At the DFT (r2SCAN) level, a neutral zirconium vacancy defect (14-fold site) in Al2Zr5Sb (space group Fmmm) (32-atom supercell, referenced to the pure elements) shows a formation energy of 2.60 eV.
According to SOGGA, an atomically thin sheet of CoC4N2H8O4 (space group C2/m) (1-layer slab) has a calculated electronic band gap of 0.00 eV.